Computed values

With r2SCAN+rVV10//rev-vdW-DF2, we obtain for Mo(PF3)6(g) + 9 N2H4(g) → Mo(s) + 9 N2(g) + 6 PH3(g) + 18 HF(g) (remark: this method missed its lab check, putting depositions too far uphill) a reaction energy from total electronic energies of 12.20 eV, a ΔrG at 200 °C, pi = 1 bar for every gas of -7.19 eV, a ΔrG at 300 °C, pi = 1 bar for every gas of -10.56 eV and a ΔrG at 400 °C, pi = 1 bar for every gas of -13.95 eV.

With r2SCAN+rVV10//rev-vdW-DF2, we obtain for the reaction Rh(cod)Cp(g) + 26 HCOOH(g) → Rh(s) + 39 CO(g) + 43/2 H2(g) + 13 H2O(g) (cod: 1,5-cyclooctadiene) (remark: this method missed its lab check, putting depositions too far uphill) a reaction energy from total electronic energies of 45.55 eV, a ΔrG at 200 °C, pi = 1 bar for every gas of 7.25 eV, a ΔrG at 300 °C, pi = 1 bar for every gas of 0.64 eV and a ΔrG at 400 °C, pi = 1 bar for every gas of -5.99 eV.

Calculations on the reaction Ru(EtCp)2(g) + 4 HCHO(g) → Ru(s) + 7 C2H2(g) + 4 CO(g) + 6 H2(g) with rev-vdW-DF2 (remark: this method missed its lab check, putting depositions too far uphill) yield a reaction energy from total electronic energies of 19.06 eV, a ΔrG at 200 °C, pi = 1 bar for every gas of 8.75 eV, a ΔrG at 300 °C, pi = 1 bar for every gas of 6.97 eV and a ΔrG at 400 °C, pi = 1 bar for every gas of 5.17 eV.